| formula | case | theory | remark | result |
|---|---|---|---|---|
| complex of added oxygen and a trivalent carbon center (back-bonded to three Si) near the interface in SiO₂-covered polar-face 4H-SiC | depth 1.0 Å in the 4H-SiC, SiO₂ on C-face (0001̄), interface 2 | HSE06 | one site in one model; the passivant also bonds to other atoms | net spin polarization N↑ − N↓ in charge state -1 0.00 Bohr magnetons; O–C bond length, the shortest bond of the O atom, in charge state -1 1.442 Å; partial charge of the oxygen atom from intrinsic atomic orbitals, charge state -1 -0.72 e |
| Al vacancy in the interfacial region of pseudomorphic Al₀.₅Ga₀.₅N on GaN(0001) | in Al₀.₅Ga₀.₅N, 4.1 Å from interface 1 (GaN (0001), Ga face, against Al₀.₅Ga₀.₅N), 4 N first neighbours | HSE06 | one site in one model; the defect moves or rebonds away from this site | net spin polarization N↑ − N↓ in charge state +3 0.00 Bohr magnetons; d(N–N), shortest across the vacancy in the +3 charge state 1.26 Å |
| Se_S in free-standing monolayer penta-PdS₂ | - | HSE06 | such sites, shapes and spins missed their lab check | total magnetic moment (spin only) in charge state 0 0.0 Bohr magnetons; minimum Se–S distance for defect charge 0 2.22 Å; Bader net charge on selenium in charge state 0 0.07 e |
| (V_N + F) near the interface of Al₀.₂₅Ga₀.₇₅N(0001) with overlying Al₂O₃ | 1.5 Å deep in Al₀.₂₅Ga₀.₇₅N, interface 1, Ga-face (0001) Al₀.₂₅Ga₀.₇₅N/Al₂O₃ | HSE06 | one site in one model | net spin polarization N↑ − N↓ in charge state +2 0.00 Bohr magnetons; F–Al bond length, the shortest bond of the F atom, in charge state +2 1.914 Å; partial charge of the fluorine atom from intrinsic atomic orbitals, charge state +2 -0.46 e |
| an O vacancy with added 2 F near the interface of amorphous La2O3 on amorphous HfO2 | 0.5 Å into the amorphous HfO2 from interface 1 | HSE06 | one site in one model; its depth differs with its charge | net spin polarization N↑ − N↓ in charge state +1 1 Bohr magnetons; Hirshfeld spin population of the most spin-polarized atom, O, charge state +1 0.66 Bohr magnetons |
| a Si vacancy near the interface of Si4O5N2 on Si(001) | 7.7 Å into the Si from interface 1, at a site bonded to 4 Si | HSE06 | one site in one model | net spin polarization N↑ − N↓ in charge state +2 0.00 Bohr magnetons; d(Si–Si), shortest across the vacancy in the +2 charge state 2.99 Å |
| Ga vacancy near the pseudomorphic Al₀.₂₅Ga₀.₇₅N/GaN(0001) interface | 1.6 Å inside GaN from its N-polar (0001̄) interface with Al₀.₂₅Ga₀.₇₅N (interface 2), bonded to 4 N | HSE06 | one site in one model | net spin polarization N↑ − N↓ in charge state -2 1 Bohr magnetons; d(N–N), shortest across the vacancy in the -2 charge state 3.46 Å; Hirshfeld spin population of the most spin-polarized atom, N, charge state -2 0.75 Bohr magnetons |
| Ge dangling bond (backed by two Ge and one O) with added O near the interface of GeO2 on Ge(001) | located in Ge, interface 1 at a distance of 0.8 Å | HSE06 | one site in one model; the passivant also bonds to other atoms; its depth differs with its charge | net spin polarization N↑ − N↓ in charge state -1 0.00 Bohr magnetons; O–Ge bond length, the shortest bond of the O atom, in charge state -1 1.748 Å; partial charge of the oxygen atom from intrinsic atomic orbitals, charge state -1 -0.79 e |
| one Se atom on free-standing graphene with a trivacancy | at the saddle point for passage through the sheet | RPBE-D3(0) on r²SCAN+rVV10 geometries | bonds of the sheet break open | net spin moment 1.99 Bohr magnetons |
| As vacancy–F complex in the interface region of Al₂O₃ on the Ga-terminated (001) surface of GaAs | 1.7 Å inside GaAs from interface 1, the cation-terminated top GaAs (001) surface capped by Al₂O₃ | HSE06 | one site in one model | net spin polarization N↑ − N↓ in charge state +2 0.00 Bohr magnetons; F–Ga bond length, the shortest bond of the F atom, in charge state +2 1.942 Å; partial charge of the fluorine atom from intrinsic atomic orbitals, charge state +2 -0.50 e |
| one silicon atom on free-standing monolayer hexagonal BN with a four-atom pore made by removing one B and its three neighbours | at the saddle point for passage through the sheet | r²SCAN+rVV10 | bonds of the sheet break open | net spin moment 0.00 Bohr magnetons |
| a Ge vacancy near the interface of SiO2 on Si0.5Ge0.5(001) strained to Si | 2.1 Å into the Si0.5Ge0.5 from interface 1, at a site bonded to 2 Ge + 2 Si | HSE06 | one site in one model; the defect moves or rebonds away from this site; its rebonding leaves an atom further out short of a bond | net spin polarization N↑ − N↓ in charge state -2 0.00 Bohr magnetons; d(Si–Si), shortest across the vacancy in the -2 charge state 2.40 Å |